First-principles data

## CaGa3Al in I4mm, Ge substituting for Al, 1 in 9
HSE06 hybrid DFT results
density of states N(E) averaged over approximately E_F ± 0.4 eV: 0.207 states/eV per atom

## Pt5Se8Te2 in P3m1, Cl substituting for Se (site 2 of 8), 1 in 32
DFT-LDA results
density of states N(E) averaged over approximately E_F ± 0.4 eV: 0.352 states/eV per atom

## intermetallic Co2Ga3 in P-3m1, Hg atom occupying a Ga lattice site (Hg_Ga) (11-fold site), 16.7% Hg
DFT-LDA results
density of states N(E) averaged over approximately E_F ± 0.4 eV: 0.814 states/eV per atom

## intermetallic Ta11W in Cmmm
HISS results
density of states N(E) averaged over approximately E_F ± 0.4 eV: 0.930 states/eV per atom

## CaScAu4Al2 in R-3m, Ga substituting for Al, 1 in 8
HSE06 hybrid DFT results
density of states N(E) averaged over approximately E_F ± 0.4 eV: 0.332 states/eV per atom

## MoN in P31c, Na substituting for Mo (site 1 of 2), 1 in 16
r2SCAN meta-GGA results
density of states N(E) averaged over approximately E_F ± 0.4 eV: 0.392 states/eV per atom

## Mg3Sc2Au2Zn in P-4m2, Ga substituting for Zn, 1 in 4
r2SCAN meta-GGA results
density of states N(E) averaged over approximately E_F ± 0.4 eV: 0.434 states/eV per atom

## intermetallic ScAl2 in Cmmm, neutral Al interstitial (Al_i), 72-atom cell
GGA-PBEsol results
density of states N(E) averaged over approximately E_F ± 0.4 eV: 0.412 states/eV per atom